Calculated properties

rutile SnO2 (P42/mnm), Cd on Sn's site, charge -1, spin 1/2, about C2h symmetry, nucleus: Sn with 6 O at 1.98 to 2.08 Å, 3.89 Å from the atom with the most spin, mean of 2 alike by r²SCAN on HSE06 geometries (remark: the isotropic part lacks core polarization) => isotropic ¹¹⁹Sn hyperfine coupling constant A_iso 32.1 MHz, A_dip(¹¹⁹Sn) (A∥ = A_iso + 2A_dip) -0.43 MHz